[r2SCAN meta-GGA] TiRuTe [F-43m]: elastic constant (C11) = 241 GPa, elastic constant (C12) = 117 GPa, elastic constant (C44) = 58.0 GPa